{"formula": "α-cristobalite SiO2(101) with 4.9 single silanols per nm²", "case": "reaction O-SiH(NMe2)2* + glycol → O-SiH(NMe2)(OCH2CH2OH)* + HNMe2 (co-reactant's ligand exchange; following O-H* + SiH(NMe2)3 → O-SiH(NMe2)2* + HNMe2; the grafted Si is bonded to one O of the surface), 1.63 nm² cell", "xc": "r2SCAN+rVV10", "ε_HOMO of the starting slab relative to the vacuum level [eV]": -5.45, "vacuum-referenced LUMO level of the slab prior to the reaction [eV]": -1.02, "slab HOMO energy vs. vacuum after reaction (any gas-phase product removed) [eV]": -5.60, "position of the reacted slab's lowest empty electronic state relative to E_vac after release of any product gas [eV]": -0.95}
{"formula": "zinc-blende GaP", "sg": "F-43m", "case": "O on P's site next to a vacancy of Ga, charge -1, spin 1/2, about C1 symmetry", "xc": "r2SCAN on HSE06 geometries", "total gallium spin population [electrons]": 0.10, "total oxygen spin population [electrons]": 0.00, "total phosphorus spin population [electrons]": 0.90}
{"formula": "otherwise clean Si(001)-2×1, with one Ge atom just under the site", "case": "reaction SiH2Cl* → SiHCl* + H* (decomposition of an adsorbed fragment; the group's H moves to a surface Si atom that is three or more bonds from its site, and its Si atom bonds to a surface Si atom that is two bonds from its site) at the two atoms of one dimer (Si-SiH2Cl and Si-Cl), 2.36 nm² cell", "xc": "r2SCAN+rVV10", "remark": "not checked against measurements; a bare dimer is flat rather than buckled in some state; the reference surface relaxed to a lower form", "energy of reaction [eV]": -0.64}
{"formula": "rocksalt magnesium oxide", "case": "vanadium dopant on a magnesium site, charge +1, spin 1, about D4h symmetry, nucleus: Mg with 6 O at 2.08 to 2.13 Å, 3.0 Å from the atom with the most spin, mean of 8 alike", "xc": "PBEsol on HSE06 geometries", "²⁵Mg NQCC [MHz]": 0.84, "integrated spin magnetization in the atom's Voronoi volume [electrons]": 0.003}
{"formula": "amorphous mixed oxide of indium, gallium and zinc in the atomic proportions 2:1:1", "case": "O atom (bonded to 2 In and 2 Zn; 3.07 Å from the defect) at an O vacancy holding one H (charge +1; as H on metal; the missing O was bonded to 3 In and 1 Zn; nearest metals In at 2.0 Å, Zn at 2.0 Å, In at 2.3 Å, In at 2.4 Å and Ga at 3.2 Å)", "xc": "LAK on r2SCAN geometries", "remark": "such values missed their lab check; a learned potential made the glass", "C_Q(¹⁷O) [MHz]": 2.23}
{"formula": "CoAl", "sg": "Pm-3m", "case": "in tension along [110], other stresses relaxed", "xc": "PBEsol", "σ_true at 1% tensile strain [GPa]": 3.12, "σ_true at 2.5% tensile strain [GPa]": 7.69, "σ_true at 5% tensile strain [GPa]": 14.6, "σ_true at 7.5% tensile strain [GPa]": 20.6, "σ_true at 10% tensile strain [GPa]": 25.5}
{"formula": "bilayer of BiTeCl (Cl-Bi-Te from the bottom) on BiTeCl (Te-Bi-Cl from the bottom) sliding from AbC AcB to AbC BaC stacking", "case": "stacking written from the bottom layer up, anion sites capitalized", "xc": "r2SCAN+rVV10", "remark": "not checked against measurements", "a (constrained to the monolayer lattice constant aML) [Å]": 4.247, "magnitude of ΔV across a lone BiTeCl layer on this lattice [V]": 0.980, "change in the vacuum-to-vacuum electric potential difference, top minus bottom [mV]": 119.4, "switchable 2D polarisation (half the magnitude of the change in vertical dipole per unit area) [pC/m]": 0.529, "interlayer adhesion energy [meV/Å²]": 12.16, "potential energy barrier for sliding one layer over the other [meV per unit cell]": 25.73}
{"formula": "Ga7AlAs8", "sg": "F-43m", "case": "Ag on Ga's site, an ordered alloy, on the 24g site with 4 As neighbours at a mean 2.46 Å, with the pure elements as reservoirs", "xc": "r2SCAN with HSE06 band edges", "remark": "not checked against measurements", "defect formation energy with EF halfway between the VBM and CBM [eV]": 2.34, "defect charge state q (EF at midgap) [e]": -2}
{"formula": "amorphous mixed oxide of indium, gallium and zinc in the atomic proportions 1:3:2", "case": "In atom (bonded to 5 O; 3.59 Å from the defect) at interstitial H (charge -1; as a hydroxyl; nearest metals Ga at 2.4 Å, Zn at 2.4 Å, In at 2.7 Å, Ga at 3.0 Å and Ga at 3.0 Å)", "xc": "r2SCAN", "remark": "such values missed their lab check, which had only other elements; a learned potential made the glass; metals trap two of the electrons, and in HSE06 such forms are almost never as stable as charge +1; the sign means little, as η is near 1", "¹¹⁵In NMR quadrupolar coupling parameter C_Q [MHz]": -224, "asymmetry parameter η of the electric field gradient tensor": 0.95}
{"formula": "clean ZrN(100) surface", "case": "ordered monolayer of the carboxylic acid C5H10O2 (R-COOH → RCOO* + ½ H2, R = butyl), 3.82 molecules/nm², 2 per cell", "xc": "r2SCAN+rVV10 on rev-vdW-DF2 geometries", "remark": "not checked against measurements", "monolayer formation energy per molecule from the uncoated substrate and the vapor (negative values favorable) [eV]": -3.44, "WF of the uncoated surface [eV]": 2.29}
{"formula": "(2×1)-reconstructed Si(100) surface with each dimer atom capped by a single H", "case": "band of the bend of SiH bonded to three Si (8 modes per cell) at the reacting site after the step Si-H* + Hf(MeCp)2Me(OMe) → Si-Hf(MeCp)2(OMe)* + CH4, in-plane cell area of 1.2 nm²", "xc": "PBEsol", "remark": "not checked against measurements; the product may have lower forms", "IR intensity per cell with the field normal to the surface [km/mol]": 1.3}
{"formula": "cyclo-CCH2CH2CHCHCH2CH2CH_ads at the Rh(100) surface", "xc": "r2SCAN+rVV10//rev-vdW-DF2", "remark": "the same calculation in rev-vdW-DF2 missed its lab check", "E_f (vs. CH4(g), H2(g)) [eV]": 6.51}